First-principles data

When Ta3V3Se4 (Amm2) is calculated with vdW-DF-C09 (remark: doubtful: it includes the strain energy of another functional's geometry), the energy of mixing from Ta3Se2 and V3Se2 in the I4/mmm structure is 23.01 meV/atom.
When TaV5Se4 (Cmmm) is calculated with LDA (remark: doubtful: it includes the strain energy of another functional's geometry), the energy of mixing from Ta3Se2 and V3Se2 in the I4/mmm structure is 16.94 meV/atom.